Calculated properties

According to r²SCAN, Sc₄Rh₃Cu [P4/mmm] has a formation energy of -0.89 eV/atom.
According to r²SCAN, InGaAlB₂Sb₅ [Cm] has a formation energy of 0.13 eV/atom.